Li2ZnGeTe4 [I-4] | HSE06 (remark: doubtful) | conduction-band effective mass: 0.60 m_e
SrZrCu2Zn2 [P-3m1] | PBEsol (remark: doubtful) | ωp ∥ c: 1.897 eV | ρ0λ along c: 50.33 10⁻¹⁶ Ω m²
CaCdTe2 [P4/mmm] | LDA | mean atomic volume: 29 Å^3/atom
Sc2SiTe [R3m], on the lattice of Sc2GeTe | PBEsol | (ρλ)_ab: 37.27 10⁻¹⁶ Ω m² | ρ0λ along c: 29.64 10⁻¹⁶ Ω m²